According to r2SCAN, a Ga atom (neighbours O at 1.79, 1.80 and 1.85 Å; H at 1.68 Å; nearest metal Zn at 2.96 Å; 1.64 Å from the defect) at an O vacancy holding one H (charge +1; as H on metal; the missing O was bonded to 2 In, 1 Ga and 1 Zn; nearest metals Ga at 1.6 Å, Zn at 2.0 Å, In at 2.2 Å, In at 2.6 Å and Zn at 3.3 Å) in a-InGaZnO4 (cooling rate 3 K/ps) (remark: not checked against measurements; a learned potential made the glass; without the cell's charged background, about 0.2 eV higher per unit of positive charge; with the core hole its sign may differ) has an initial-state Ga 1s core-level binding energy shift relative to the Ga average in the defect-free film of 0.57 eV and an initial-state Ga 1s core-level shift (CLS) from the same atom's binding energy in the pristine structure of 0.76 eV.